Computed values

* tetragonal Hg1 Mg1 S2 [P-4m2, tetragonal], biaxial ε$_∥$ = +1%, (001) plane: SevenNet-l3i5 (machine-learned potential) E(ε) − E(0) 0.660 meV atom⁻¹, mean in-plane normal stress in the tension-positive convention 0.421 GPa
* trigonal Ga1 H1 Sn1 Sr1 [P3m1, trigonal], biaxial ε$_∥$ = +1.6%, (0001) plane: MACE-MPA-0 (machine-learned potential) E(ε) − E(0) 3.368 meV atom⁻¹, mean in-plane normal stress in the tension-positive convention 1.499 GPa
* beta-cristobalite SiO$_2$ [I-42d, tetragonal], biaxial ε$_∥$ = -1.5%, (110) plane: non-SCC DFTB (tight binding) E(ε) − E(0) 2.024 meV atom⁻¹, mean in-plane normal stress in the tension-positive convention -1.557 GPa
* Mo, sheared by +3% between the [001] and [110] axes: WC (remark: doubtful) E(ε) − E(0) 5.111 meV atom⁻¹
* O1 Zn1, biaxial ε$_∥$ = -1.6%, (0001) plane: DFT-PBEsol E(ε) − E(0) 4.847 meV atom⁻¹, mean in-plane normal stress in the tension-positive convention -3.429 GPa
* hexagonal B1 N1 [P-6m2, hexagonal], biaxial ε$_∥$ = -3%, (0001) plane: DFT (LDA) E(ε) − E(0) 60.50 meV atom⁻¹, mean in-plane normal stress in the tension-positive convention -41.39 GPa
* Cd1 Te1, -2% [111] uniaxial strain: PET-OMat-S+D3(BJ) (machine-learned potential) E(ε) − E(0) 1.684 meV atom⁻¹, σ (uniaxial, tension positive) -0.821 GPa
* cubic K2 S1 [Fm-3m, cubic], +3% [111] uniaxial strain, lateral dimensions fixed: PET-OMat-S (machine-learned potential) E(ε) − E(0) 2.650 meV atom⁻¹, σ (uniaxial, tension positive) 0.768 GPa
* L11 PtCu [R-3m], +3% uniaxial strain along [0001]: EAM (force field) E(ε) − E(0) 7.235 meV atom⁻¹, σ (uniaxial, tension positive) 6.146 GPa
* tetragonal C1 Li2 N2 [I4/mmm, tetragonal], sheared by +1.8% between the [100] and [001] axes: WC E(ε) − E(0) 0.077 meV atom⁻¹, shear stress σ$_s$ 0.109 GPa
* B3 BeTe, +0.5% [111] uniaxial strain: GFN1-xTB (tight binding) E(ε) − E(0) 0.293 meV atom⁻¹, σ (uniaxial, tension positive) 0.873 GPa
* zinc-blende ZnSe [F-43m], +2% uniaxial strain along [001]: Stillinger-Weber (force field) E(ε) − E(0) 1.710 meV atom⁻¹, σ (uniaxial, tension positive) 1.219 GPa